Calculated properties

- PbGe$_8$Si$_3$ (P3m1, no. 156), at 1 GPa: r²SCAN50 computed band-gap energy 1.70 eV
- AlBiSe$_2$ (C2/c, no. 15), on the lattice of AlBiS2: r²SCAN computed band-gap energy 0.00 eV
- ScWN$_3$ (P2$_1$/m, no. 11), on the lattice of YWN3: GGA-PBEsol computed band-gap energy 1.34 eV
- AgTlTe (Pnma): rMS-RPBEl computed band-gap energy 0.60 eV
- TiSiC$_2$ (P6$_3$mc, no. 186), at 10 GPa: r²SCAN computed band-gap energy 1.16 eV
- AlZn$_2$SbSO$_5$ (P1, no. 1), on the lattice of ScZn2SbSO5: HSE computed band-gap energy 1.74 eV
- HfVW (P4/nmm): r²SCAN computed band-gap energy 0.00 eV
- double perovskite strontium aluminum tantalate (Fm$\bar{3}$m, no. 225), -2.4% uniaxial strain along [001]: ωB97X computed band-gap energy 10.33 eV
- LaY$_2$In (Pmm2, no. 25): GGA-PBEsol computed band-gap energy 0.00 eV
- PtPd$_3$ (Pmm2, no. 25): DFT-LDA computed band-gap energy 0.00 eV
- SrBi$_2$ZrO$_6$ (R$\bar{3}$, no. 148), on the lattice of CaBi2ZrO6: GGA-PBEsol computed band-gap energy 2.29 eV
- Hf3ZrC2S2 (P3m1): HISS computed band-gap energy 0.00 eV